Calculated properties

1. WOF4(ads) on Si-terminated t-WSi2(112) (H precoverage = 7.2 nm⁻²), supercell area of 1.24 nm²: r2SCAN+rVV10//rev-vdW-DF2 (remark: the same calculation in rev-vdW-DF2 missed its lab check on clean surfaces; it binds differently on the clean surface) change in adsorption energy relative to the clean surface (positive = weaker binding) 0.04 eV
2. (101)-oriented alpha-cristobalite SiO2 with 4.9 Q3 Si-OH surface sites per nm², band of the bend of OH bonded to Ru (mixed with the torsion of OH bonded to Si; one mode per cell) at the reacting site after the step O-Ru(C5H5)(CO)2* + H2O → O-Ru(OH)(CO)2* + CpH (earlier: RuCpEt(CO)2 binds at O-H and loses Et as C2H6), 1.6 nm² surface cell: rev-vdW-DF2 (remark: such values missed their lab check in r2SCAN+rVV10; the product may have lower forms) harmonic frequency 818 cm^-1
3. monoclinic HfO2 (space group P21/c, monoclinic), complex of Ca at the Hf position and F in an interstitial position, charge -3, atom: O with 3 Hf at 1.98 to 2.87 Å, 1 Ca at 2.32 Å, 1 F at 2.37 Å and 1 O at 2.41 Å, 2.3 Å from the defect: HSE06 ΔSCF on r2SCAN geometries (remark: such values missed their lab check) O 1s core-level shift relative to the same site in the perfect crystal -1.53 eV, O 1s BE shift referenced to the mean over O sites in the pristine host -1.79 eV
4. a Si vacancy near the interface of SiO2 on relaxed Si0.75Ge0.25(001), 1.2 Å into the Si0.75Ge0.25 from interface 1, at a site bonded to 1 Ge + 1 O + 2 Si: r²SCAN (remark: one site in one model; one charge is only metastable; includes a wider rearrangement of the stack; its rebonding leaves an atom further out short of a bond; not converged with the cell's size; the same calculation in HSE06 missed its lab check) -1/-2 CTL relative to the Si0.75Ge0.25 VBM 0.76 eV
5. ordered Hf0.5Zr0.5O2 (space group Pc, monoclinic), complex of La at the Zr position and Y at the Zr position, polar orthorhombic phase, Hf and Zr in alternate (001) planes, charge -1, spin 1/2, about C1 symmetry, nucleus: La with 8 O at 2.29 to 2.94 Å, part of the defect, 2.29 Å from the atom with the most spin: DD-PBE0 on HSE06 geometries (remark: this charge is never the stable one; the isotropic part lacks core polarization) A_iso(¹³⁹La) 126 MHz, anisotropic ¹³⁹La hyperfine coupling constant b (A∥ = a + 2b) 53.6 MHz
6. diffusion of tungsten atoms along the Σ9 coincidence-site-lattice symmetric tilt boundary (221)[1-10] in fcc iridium: r²SCAN (remark: this method missed its lab check) Q along [1-10] (formation + migration) 3.42 eV, Q along [11-4] (formation + migration) 3.53 eV, minimum activation energy over directions, referenced to bulk diffusion -1.45 eV, ΔQ + E_seg for the direction of lowest activation energy, with ΔQ = Q_gb − Q_bulk -1.65 eV
7. the gas-phase reaction GaMe2(CH2tBu) → GaMe2 + CH2tBu: a collision-limit estimate on r2SCAN-D4//PBE0-D3(BJ) (remark: not checked against measurements) log10(k∞,max/s⁻¹) at 300 °C -5.3, log10(k∞,max/s⁻¹) at 400 °C -1.6
8. antiferrodistortive SrTiO3, Au at the Ti position, total magnetic moment 0 μB for q = +1 and 1 μB for q = 0: HISS (remark: one charge is never the lowest (negative U); depends on the cell's size; may include a distortion of the host itself; such values missed their lab check) Franck–Condon relaxation energy in charge state +1 after a vertical transition from charge state 0 1.50 eV, S_HR in charge state +1, from the geometry of charge state 0 34, ħω_eff, charge state q = +1, along the +1/0 configuration coordinate 38 meV, Franck–Condon relaxation energy in charge state 0 after a vertical transition from charge state +1 1.54 eV, S_HR in charge state 0, from the geometry of charge state +1 35, ħω_eff, charge state q = 0, along the +1/0 configuration coordinate 38 meV
9. wurtzite AlN (space group P63mc), S on N's site next to interstitial N, in its lowest form at each charge: r²SCAN (remark: the pair may not be bound; not checked against measurements) trap level E_t − E_v (0/+) 0.98 eV, shift per unit pressure of the (+1/0) defect level measured from the valence band edge, E_T − E_V 5 meV/GPa, pressure dependence of the (+1/0) level depth below E_C, d(E_C − E_T)/dP 37 meV/GPa
10. amorphous oxide with a metal composition of In:Ga:Zn = 3:1:1, O atom (bonded to 3 In and 1 Zn; 2.70 Å from the defect) at interstitial H (charge +1; as a hydroxyl; nearest metals In at 2.6 Å, Ga at 2.7 Å, In at 2.7 Å, In at 2.8 Å and In at 2.8 Å): r²SCAN (remark: such values missed their lab check; a learned potential made the glass) NQCC C_Q for ¹⁷O -2.80 MHz, quadrupolar asymmetry parameter η_Q 0.53
11. aqueous cleavage of the Si-Si bond of Si(OH)-Si at a corner of a ten-atom cage cut from silicon and capped with H, as on a (111) face (a cluster model of silicon) by HF with H3O⁺, associative reaction path, 1 M etchant as a preformed complex, 3 added explicit waters: ωB97M-V/SMD//B3LYP-D4 (remark: this method missed its lab check; a lower path may exist) overall free-energy barrier ΔG‡ (25 °C, largest climb from the reactants or any earlier minimum) 109.9 kJ/mol, per-bond log10 TST rate (rate in s⁻¹) for 1 M preassociated etchant at T = 25 °C -6.5
12. Mo2C (space group Pbcn, orthorhombic), Ta at the Mo position: r²SCAN (remark: not checked against measurements) dissolution energy of Ta with elemental bulk Ta and Mo as reference states -0.89 eV
13. a single Ti adatom on W(110) under 1.5% of biaxial compression: r2SCAN+rVV10 shortest distance to an W atom at the transition state of the lowest-barrier hop 2.52 Å, Δz from the clean surface's topmost atom, at the saddle point of the hop with the lowest activation energy 2.06 Å, Bader charge at the transition state of the lowest-barrier hop 0.85 e, adatom local spin magnetic moment, magnitude, by Hirshfeld analysis at the saddle of the minimum-barrier hop 1.32 Bohr magnetons
14. reaction MoOCl3* + Si* → MoOCl2* + SiCl* on Mo(110) precovered with 10.7 Si per nm², supercell area of 1.12 nm²: rev-vdW-DF2 (remark: the surface itself rearranges) molybdenum-chlorine distance in the activated complex (bond being broken) 2.49 Å, Cl-Si separation at the saddle point for the nascent bond 2.75 Å, magnitude of the imaginary vibrational wavenumber at the saddle point, slab kept rigid 43 cm^-1, net Bader charge of the adsorbate at the transition state -1.29 e, ZPVE correction to the forward barrier height 0.00 eV
15. bare Co(0001) surface, ordered monolayer of the carboxylic acid C19H38O2 (R-COOH → RCOO* + ½ H2, R = octadecyl), surface density 5.44 molecules per nm², 2 in each cell: rev-vdW-DF2 (remark: not checked against measurements; uncertain by about 0.2 μB) coating-induced spin moment change of the ferromagnetic slab 0.0 μB per molecule
16. first transition state (TS1) for aqueous Al-N scission in the AlN model cluster Al(OH)F(H2O)-NHAl(OH)2(H2O) by HF in the presence of H3O⁺, 3 further explicit waters, etchant at 1 mol/L, its parts already together, a path on which the metal first binds the new group; at this point: Al-F forms: B3LYP-D4/C-PCM internuclear distance of the scissile Al–N bond to the leaving group 1.906 Å, imaginary frequency (absolute value) 44 cm^-1, r(Al–F, forming) 2.801 Å, angle between the forming bond and the leaving-group bond 76 deg
17. a-InGaZnO4 obtained at a quenching rate of 3 K ps⁻¹, O atom (bonded to 1 In, 1 Ga and 1 Zn; 3.62 Å from the defect) at interstitial H (charge +1; as a hydroxyl; nearest metals Ga at 2.4 Å, Zn at 2.5 Å, In at 2.9 Å, Zn at 3.0 Å and Ga at 3.3 Å): HSE06 on r2SCAN geometries (remark: such values missed their lab check; a learned potential made the glass) NQCC C_Q for ¹⁷O 6.20 MHz
18. interstitial H near the interface of SiO2 on relaxed Si0.5Ge0.5(001), 0.3 Å into the Si0.5Ge0.5 from interface 1, 2 Si neighbours at charge +1, 1 Si at charge -1: r²SCAN (remark: one site in one model; shallow levels aren't counted) charge state with minimum formation energy at the Si0.5Ge0.5 VBM 1 e, stable charge state at the CBM of Si0.5Ge0.5 -1 e
19. diamond cubic Si, complex of F in an interstitial position and O in an interstitial position, net magnetization 1 μB (q = 0), 0 μB (q = -1), metastable geometry for q = 0: HISS (remark: one charge is never the lowest (negative U); from an extrapolated curve; such barriers missed their lab check, and real ones can be far lower) Marcus barrier for conduction-band electron capture by the 0 charge state 0.08 eV, classical hole capture barrier at charge -1 from the configuration coordinate diagram 0.00 eV, E_b (Marcus), hole capture, q = -1 0.00 eV
20. 4H-SiC, complex of Ti at the Si position and O in an interstitial position, 4H polytype, charge -1, spin 1/2, on the quasi-cubic site of Si, about Cs symmetry, nucleus: Si with 4 C at 1.87 to 1.89 Å, 5.21 Å from the atom with the most spin: PBEsol on HSE06 geometries (remark: this charge is never the stable one; sensitive to the k-mesh; rough, as it's sensitive to the k-mesh; the isotropic part lacks core polarization) A_iso(²⁹Si) -17.6 MHz, b(²⁹Si) (A∥ = a + 2b) -0.66 MHz
21. Cl-covered Rh(111) at a coverage of 8.0 Cl atoms/nm², starting from the clean surface, removal of one surface atom as RhCl(g), 0.75 nm² supercell: rev-vdW-DF2//r2SCAN+rVV10 (remark: not checked against measurements; an upper bound; r2SCAN+rVV10's magnetism here may be an artefact) energy of removal at the most favourable site found, using surface ligands where any are needed 5.97 eV
22. c-BN, complex of C at the B position and H in an interstitial position, charge -1, spin 1/2, about Cs symmetry, nucleus: N with 1 C at 1.44 Å and 3 B at 1.53 to 1.61 Å, 1.44 Å from the atom with the most spin, mean of 2 alike: HSE (remark: this charge is never the stable one) p-projected spin magnetization within the atom's PAW sphere 0.008 electrons
23. beta-Si3N4 (space group P63/m), interstitial Ir, charge +2, spin 1/2, about Ci symmetry, nucleus: N with 3 Si at 1.75 to 1.76 Å and 1 Ir at 2.53 Å, 2.53 Å from the atom with the most spin, mean of 2 alike: PBEsol on HSE06 geometries ¹⁴N Fermi contact hyperfine constant 18.3 MHz, ¹⁴N anisotropic hyperfine constant b (A∥ = a + 2b) 6.91 MHz, ¹⁴N nuclear quadrupole coupling constant -0.94 MHz, Voronoi atomic spin population ρ 0.134 electrons
24. bixbyite In2O3, complex of N at the O position and W at the In position, most stable configuration of each charge state: HSE (remark: the pair may not be bound; not checked against measurements) lowest (most negative or least positive) strain derivative of the formation energy among defect orientations, (001) biaxial tension, charge state +4, Fermi level at the valence band maximum -136 meV/%, (dE_f/dε_∥)_max over orientations, (001) biaxial strain, tension positive, q = +4, E_F = E_VBM -63 meV/%, dE_f/dε for uniaxial stress ∥ [110] (ε > 0 in tension, q = +4, E_F = E_VBM, min. over orientations) -62 meV/%, strain coefficient of the formation energy (tension positive) for uniaxial loading along [110] with free lateral relaxation, most positive over orientations, charge +4, Fermi level at E_V 9 meV/%
25. Si32P4O74 model of phosphosilicate glass with one phosphorus atom per eight silicon atoms, reaction P=O + HCl → P(Cl)-OH of one molecule with one P=O bond, lowest obtained in a survey of bonds of the same type: r2SCAN on r2SCAN+rVV10 geometries (remark: barely checked against measurements; the glass is a bond-switching model; probably about 0.2 eV too low, to judge by coupled cluster on molecules) saddle-point energy (isolated molecule + pristine glass taken as zero) 1.04 eV
26. Zr at the Σ19 (331) symmetric tilt boundary about the [1-10] axis in fcc Cu, one solute per 1.11 nm² of boundary area: GGA-PBEsol (remark: only its sign in r2SCAN was checked against measurements) Rice-Wang ΔW_sep per solute, most favorable free-surface site on either side of the fracture (< 0 embrittling) 0.20 eV
27. non-crystalline In-Zn oxide of metal composition In:Zn = 2:1, In atom (bonded to 6 O; 3.95 Å from the defect) at an O vacancy holding one H (charge +1; as H on metal; the missing O was bonded to 3 In and 1 Zn; nearest metals Zn at 2.0 Å, In at 2.1 Å, In at 2.2 Å, In at 2.8 Å and In at 3.5 Å): HSE06 on r2SCAN geometries (remark: such values missed their lab check, which had only other elements; a learned potential made the glass) QCC C_Q for In-115 195 MHz
28. non-crystalline Ga-Zn oxide of metal composition Ga:Zn = 5:1, O atom (bonded to 2 Ga and 1 Zn; 3.36 Å from the defect) at interstitial H (charge +1; as a hydroxyl; nearest metals Ga at 2.3 Å, Zn at 2.3 Å, Ga at 2.7 Å, Ga at 3.0 Å and Ga at 3.6 Å): LAK on r2SCAN geometries (remark: such values missed their lab check; a learned potential made the glass) NQCC C_Q for ¹⁷O 5.78 MHz
29. non-crystalline In-Ga oxide of metal composition In:Ga = 1:2, Ga atom (bonded to 4 O; 3.09 Å from the defect) at an O vacancy holding one H (charge -1; as H on metal; the missing O was bonded to 3 Ga; nearest metals Ga at 1.9 Å, Ga at 2.1 Å, Ga at 2.4 Å, Ga at 2.7 Å and Ga at 3.4 Å): HSE06 on r2SCAN geometries (remark: such values missed their lab check; a learned potential made the glass; it may ionize in a larger cell; metals trap two of the electrons, and in HSE06 such forms are almost never as stable as charge +1) ⁷¹Ga quadrupole coupling constant (C_Q) 22.0 MHz
30. a-Ga2O3, reaction Ga-O + H2 → Ga-H + H-O of one molecule with one Ga-O bond, one representative bond, d(Ga–O) = 1.87 Å, forming ∠Ga–O–Ga = 111° and 121°, attacked Ga bound to 4 O, leaving O to 3 Ga: r2SCAN on r2SCAN+rVV10 geometries (remark: not checked against measurements; a learned potential made the glass; other bonds change too; the search is unsure in glasses with a metal) initial-state energy (molecule next to the bond) referenced to the free gas and the bare glass 1.12 eV
31. gas-to-solid reaction Ti(CH3CH(CH3)O)4(g) + 2 SiH3CH3(g) → TiSi2(s) + 4 CH3C(CH3)O(g) + 4 H2(g) + 2 CH4(g): optB88-vdW//rev-vdW-DF2 (remark: this method missed its lab check, putting depositions too far uphill) reaction energy without zero-point or thermal corrections 5.27 eV, ΔG_rxn (200 °C, each gas at 1 bar) -0.03 eV, ΔG_rxn (300 °C, each gas at 1 bar) -0.99 eV, ΔG_rxn (400 °C, each gas at 1 bar) -1.95 eV
32. MoSi2 (C11b), (114)[1-10] symmetric tilt GB, Cu on Mo site, one solute per 0.81 nm² of boundary area: RPBE (remark: not checked against measurements) ΔE_seg for the lowest-energy segregation site, bulk MoSi2 substitutional reference (negative = attractive) -1.59 eV